DFT results

With GGA-PBEsol, we obtain for Mg4RhCu [I422] (+4.5% shear strain between [110] and [001]) a lowest ω_opt(Γ) (< 0 if imaginary) of 105.0 1/cm.